Calculated properties

| Compound | Space group | System | Method | Result | experiment |
|---|---|---|---|---|---|
| Ta$_2$O$_5$ | Cmmm | (100) surface, 5.8 Å film | HSE06@PBE | conduction band minimum below the vacuum level 3.18 eV | Ta2O5 (phase not stated): electron affinity 3.3 eV |
| NiZnAl4 | I422 | (100) surface, 9.1 Å film | DFT (PBEsol) | surface energy γ 1.29 J m-2 | - |